DFT results

Formula  Space group  Functional  Remark  Result
hexagonal CdSe(10-10)/Li2Se(111) interface  -  r2SCAN+rVV10  -  work of separation (WoS) 0.522 J m⁻²; shortest nearest-neighbour distance across the interface 2.44 Å; interfacial dipole energy 1.66 eV
MgSe(100)/SrO(100) heterostructure  -  r2SCAN+rVV10 with HSE06 band edges  -  VBO (film − the substrate) 0.465 eV; CBO (film − the substrate) -1.77 eV
CdCN2(11-20)/GaAs(110) heterostructure  -  r2SCAN+rVV10 with HSE06 band edges  -  VBO (film − the substrate) -1.31 eV; CBO (film − the substrate) 0.984 eV
Pm-3m HfRu(110) on C2/c Ta2O5(110)  -  r2SCAN+rVV10  this method failed a lab check: work of separation  work of separation (WoS) 2.05 J m⁻²
PdS2/BiOBr van der Waals heterostructure  -  r2SCAN+rVV10 with HSE06 band edges  this method failed a lab check: barrier for holes  VBO (bottom layer − the top layer) -1.74 eV
La3InTe2  Immm, #71  r2SCAN+rVV10  -  net magnetization 0.00 μ_B/atom
YSc0.25In0.75O3/NaTa0.75Sb0.25O3 interface, pseudomorphic on Sr0.5Pb0.5TiO3(001)  -  a dielectric-dependent hybrid + spin-orbit coupling  this method failed a lab check: barrier for electrons  CBO (second layer − the first layer) -1.65 eV
FePt(101)/PtSn2(111) interface  -  r2SCAN+rVV10  -  work of separation (WoS) 2.06 J m⁻²; shortest nearest-neighbour distance across the interface 2.66 Å; work function difference (film minus the substrate) 0.453 eV